Task: estimate the Meep, on r²SCAN with the gap of HSE06 result for n = 2 Ruddlesden–Popper Ti$_2$Sr$_3$O$_7$.
Answer: wire-grid extinction ratio at 193 nm 29.9 dB and wire-grid transmittance at 193 nm 30 %

Task: estimate the Meep, on r²SCAN result for Zn$_2$RhBa$_3$ (space group Pnma).
Answer: wire-grid extinction ratio at 193 nm 4.6 dB and wire-grid transmittance at 193 nm 17 %

Task: estimate the Meep, on r²SCAN result for Co$_3$Te$_8$ (space group R$\bar{3}$).
Answer: wire-grid extinction ratio at 193 nm 22.6 dB and wire-grid transmittance at 193 nm 27 %

Task: estimate the Meep, on r²SCAN with the gap of HSE06 result for Tl$_2$Te$_3$O$_7$ (space group P$\bar{1}$).
Answer: wire-grid extinction ratio at 193 nm 35.8 dB and wire-grid transmittance at 193 nm 27 %

Q: What does Meep, on r²SCAN+rVV10 with the gap of HSE06 give for rhombohedral Bi$_2$Se$_3$ (space group R$\bar{3}$m)?
A: The wire-grid extinction ratio at 193 nm is 4.6 dB and the wire-grid transmittance at 193 nm is 19 %.

Q: What does Meep, on r²SCAN give for Ca$_5$Ge$_2$Bi (space group I4/mcm)?
A: The wire-grid extinction ratio at 193 nm is 10.7 dB and the wire-grid transmittance at 193 nm is 24 %.

Q: What does Meep, on r²SCAN with the gap of HSE06 give for MgGaO(BO3) (space group Pnma)?
A: The wire-grid extinction ratio at 193 nm is 1.1 dB and the wire-grid transmittance at 193 nm is 90 %.

Task: estimate the Meep, on r²SCAN with the gap of HSE06 result for Ho6RuO12 (space group R-3).
Answer: wire-grid extinction ratio at 193 nm 17.4 dB and wire-grid transmittance at 193 nm 41 %

Q: What does Meep, on r²SCAN give for Sn$_2$Ga$_2$Mg$_2$Ca (space group Immm)?
A: The wire-grid extinction ratio at 193 nm is 6.7 dB and the wire-grid transmittance at 193 nm is 27 %.

Task: estimate the Meep, on r²SCAN+rVV10 result for Au$_2$Pt$_7$ (space group P$\bar{3}$1m).
Answer: wire-grid extinction ratio at 193 nm 18.4 dB and wire-grid transmittance at 193 nm 28 %

Task: estimate the Meep, on PBEsol result for GaIn$_2$Ba$_8$ (space group P$\bar{1}$) (gap: HSE06, wavelength: 193, period: 100, width: 30, height: 150).
Answer: wire-grid extinction ratio at 193 nm -4.3 dB and wire-grid transmittance at 193 nm 8 %

Q: What does Meep, on r²SCAN+rVV10 with the gap of HSE06 give for Pb$_2$GeTeSe$_2$ (space group P3m1)?
A: The wire-grid extinction ratio at 193 nm is 9.2 dB and the wire-grid transmittance at 193 nm is 22 %.

Task: estimate the Meep, on r²SCAN+U with the gap of HSE06 result for V$_2$CuO$_6$ (space group P$\bar{1}$).
Answer: wire-grid extinction ratio at 193 nm 42.9 dB

Q: What does Meep, on r²SCAN with the gap of HSE06 give for MgGaAlS4 (space group I-4)?
A: The wire-grid extinction ratio at 193 nm is 41.0 dB and the wire-grid transmittance at 193 nm is 17 %.

Task: estimate the Meep, on r²SCAN with the gap of HSE06 result for zinc-blende GaN (space group F-43m).
Answer: wire-grid extinction ratio at 193 nm 14.5 dB and wire-grid transmittance at 193 nm 31 %

Task: estimate the Meep, on r²SCAN+rVV10 with the gap of HSE06 result for half-Heusler SnPdZr.
Answer: wire-grid extinction ratio at 193 nm 22.1 dB and wire-grid transmittance at 193 nm 34 %